Simulation summary

GGA-PBEsol gives intermetallic Co<sub>3</sub>NiPt<sub>4</sub> in P1 a mean interatomic distance between cobalt and its 12 nearest neighbouring atoms of 2.624 Å.
r²SCAN gives intermetallic CoNi<sub>3</sub>Cu<sub>4</sub> in Fmm2 a mean interatomic distance between cobalt and its 12 nearest neighbouring atoms of 2.501 Å.
r²SCAN predicts that intermetallic CrCo<sub>3</sub>Rh<sub>5</sub> in Imm2 has a mean interatomic distance between cobalt and its 12 nearest neighbouring atoms of 2.636 Å.